First-principles data

According to DFT-r2SCAN, the Cu-Ag compound Cu3Ag in P-1 has a Cu 3d projected DOS at the Fermi level (states/eV per Cu atom) of 0.092 and an Ag 4d projected DOS at the Fermi level (states/eV per Ag atom) of 0.050.
According to DFT-r2SCAN, the sodium palladium oxide NaPd3O4 in Pm-3n has a Pd 4d projected DOS at the Fermi level (states/eV per Pd atom) of 0.57 and an O 2p projected DOS at the Fermi level (states/eV per O atom) of 0.14.
At the DFT-r2SCAN level, the Fe-Ni-Ir compound Fe3NiIr2 in Cmmm shows a Fe 3d projected DOS at the Fermi level (states/eV per Fe atom) of 0.46, a Ni 3d projected DOS at the Fermi level (states/eV per Ni atom) of 0.48 and an Ir 5d projected DOS at the Fermi level (states/eV per Ir atom) of 0.39.
According to DFT-r2SCAN, the Sr-Au-Zn compound SrAu3Zn2 in Cmcm has a Sr 4d projected DOS at the Fermi level (states/eV per Sr atom) of 0.45, an Au 5d projected DOS at the Fermi level (states/eV per Au atom) of 0.048 and a Zn 3d projected DOS at the Fermi level (states/eV per Zn atom) of 0.006.
At the DFT-r2SCAN level, Sc4Rh2PtAu in R-3m shows a Sc 3d projected DOS at the Fermi level (states/eV per Sc atom) of 0.47, a Rh 4d projected DOS at the Fermi level (states/eV per Rh atom) of 0.40, a Pt 5d projected DOS at the Fermi level (states/eV per Pt atom) of 0.19 and an Au 5d projected DOS at the Fermi level (states/eV per Au atom) of 0.14.
According to DFT-r2SCAN, the Mg-Al compound Mg16Al13 in R3m has an Al 3p projected DOS at the Fermi level (states/eV per Al atom) of 0.30.
According to DFT-r2SCAN, the Ni-Cu-Al compound NiCu3Al2 in Cmmm has a Ni 3d projected DOS at the Fermi level (states/eV per Ni atom) of 0.53, a Cu 3d projected DOS at the Fermi level (states/eV per Cu atom) of 0.11 and an Al 3p projected DOS at the Fermi level (states/eV per Al atom) of 0.36.
According to DFT-r2SCAN, the radium europium tungsten oxide Ra2EuWO6 in Fm-3m has a Ra 6d projected DOS at the Fermi level (states/eV per Ra atom) of 0.007, a Eu 5d projected DOS at the Fermi level (states/eV per Eu atom) of 0.013, a Eu 4f projected DOS at the Fermi level (states/eV per Eu atom) of 2.00, a W 5d projected DOS at the Fermi level (states/eV per W atom) of 0.052 and an O 2p projected DOS at the Fermi level (states/eV per O atom) of 0.010.
According to r2SCAN+rVV10, K3Np2HfS6 in C2/m has a Np 6d projected DOS at the Fermi level (states/eV per Np atom) of 0.78, a Np 5f projected DOS at the Fermi level (states/eV per Np atom) of 0.17, a Hf 5d projected DOS at the Fermi level (states/eV per Hf atom) of 1.22 and a S 3p projected DOS at the Fermi level (states/eV per S atom) of 0.074.
At the DFT-r2SCAN level, the Sc-Mg compound ScMg in Pmmn shows a Sc 3d projected DOS at the Fermi level (states/eV per Sc atom) of 1.35.
According to DFT-r2SCAN, the scandium tungsten molybdenum carbide Sc2WMoC3 in Cm has a Sc 3d projected DOS at the Fermi level (states/eV per Sc atom) of 0.24, a W 5d projected DOS at the Fermi level (states/eV per W atom) of 0.52, a Mo 4d projected DOS at the Fermi level (states/eV per Mo atom) of 0.59 and a C 2p projected DOS at the Fermi level (states/eV per C atom) of 0.099.
At the DFT-r2SCAN level, the Mn-Ir compound MnIr2 in Pnma shows a Mn 3d projected DOS at the Fermi level (states/eV per Mn atom) of 0.41 and an Ir 5d projected DOS at the Fermi level (states/eV per Ir atom) of 0.78.